Q: What does r²SCAN give for Y$_2$Ir$_4$CuP$_3$ in P-4m2?
A: The imaginary part of the dielectric constant due to interband transitions at 3 eV is 13 and the imaginary part of the dielectric constant due to interband transitions at 5 eV is 9.5.

Q: What does r²SCAN give for Rh2In in Pnma?
A: The imaginary part of the dielectric constant due to interband transitions at 3 eV is 12 and the imaginary part of the dielectric constant due to interband transitions at 5 eV is 6.1.

Q: What does r²SCAN give for SrScB$_{12}$ in P4/mmm?
A: The imaginary part of the dielectric constant due to interband transitions at 0.5 eV is 7.9, the imaginary part of the dielectric constant due to interband transitions at 0.75 eV is 1.2, the imaginary part of the dielectric constant due to interband transitions at 1 eV is 1.1, the imaginary part of the dielectric constant due to interband transitions at 1.25 eV is 6.5, the imaginary part of the dielectric constant due to interband transitions at 1.5 eV is 3.8 and the imaginary part of the dielectric constant due to interband transitions at 2 eV is 5.5.

Task: estimate the r²SCAN result for AgAu5 in Cm.
Answer: imaginary part of the dielectric constant due to interband transitions at 0.5 eV 55, imaginary part of the dielectric constant due to interband transitions at 0.75 eV 12, imaginary part of the dielectric constant due to interband transitions at 1 eV 5.1, imaginary part of the dielectric constant due to interband transitions at 1.25 eV 3.0, imaginary part of the dielectric constant due to interband transitions at 1.5 eV 2.1 and imaginary part of the dielectric constant due to interband transitions at 2 eV 2.3

Task: estimate the r²SCAN result for Zr$_5$N$_2$ in C2/c.
Answer: imaginary part of the dielectric constant due to interband transitions at 3 eV 12 and imaginary part of the dielectric constant due to interband transitions at 5 eV 7.3

Task: estimate the r²SCAN result for Au$_5$Zn$_2$ in Ibam.
Answer: imaginary part of the dielectric constant due to interband transitions at 0.5 eV 131, imaginary part of the dielectric constant due to interband transitions at 0.75 eV 68, imaginary part of the dielectric constant due to interband transitions at 1 eV 48, imaginary part of the dielectric constant due to interband transitions at 1.25 eV 30, imaginary part of the dielectric constant due to interband transitions at 1.5 eV 22 and imaginary part of the dielectric constant due to interband transitions at 2 eV 12

Task: estimate the r²SCAN result for Ca3Cu4Ge4 in Immm.
Answer: imaginary part of the dielectric constant due to interband transitions at 3 eV 14 and imaginary part of the dielectric constant due to interband transitions at 5 eV 6.5

Task: estimate the r²SCAN result for SrAgGaSn$_2$ in I-4m2.
Answer: imaginary part of the dielectric constant due to interband transitions at 3 eV 17 and imaginary part of the dielectric constant due to interband transitions at 5 eV 4.7

Q: What does r²SCAN give for Y$_2$Sc$_4$Si$_3$O$_2$ in I4/mmm?
A: The imaginary part of the dielectric constant due to interband transitions at 3 eV is 9.8 and the imaginary part of the dielectric constant due to interband transitions at 5 eV is 7.1.

Task: estimate the r2SCAN+rVV10 result for LaPd3Bi3 in P63/m.
Answer: imaginary part of the dielectric constant due to interband transitions at 0.5 eV 59, imaginary part of the dielectric constant due to interband transitions at 0.75 eV 45, imaginary part of the dielectric constant due to interband transitions at 1 eV 34, imaginary part of the dielectric constant due to interband transitions at 1.25 eV 26, imaginary part of the dielectric constant due to interband transitions at 1.5 eV 22 and imaginary part of the dielectric constant due to interband transitions at 2 eV 16

Q: What does r²SCAN give for TaFeRu$_2$ in P4/mmm?
A: The imaginary part of the dielectric constant due to interband transitions at 0.5 eV is 23, the imaginary part of the dielectric constant due to interband transitions at 0.75 eV is 20, the imaginary part of the dielectric constant due to interband transitions at 1 eV is 33, the imaginary part of the dielectric constant due to interband transitions at 1.25 eV is 26, the imaginary part of the dielectric constant due to interband transitions at 1.5 eV is 27 and the imaginary part of the dielectric constant due to interband transitions at 2 eV is 39.

Q: What does r²SCAN give for RhPt$_2$Zn$_5$ in I4/mmm?
A: The imaginary part of the dielectric constant due to interband transitions at 0.5 eV is 40, the imaginary part of the dielectric constant due to interband transitions at 0.75 eV is 37, the imaginary part of the dielectric constant due to interband transitions at 1 eV is 30, the imaginary part of the dielectric constant due to interband transitions at 1.25 eV is 32, the imaginary part of the dielectric constant due to interband transitions at 1.5 eV is 28 and the imaginary part of the dielectric constant due to interband transitions at 2 eV is 14.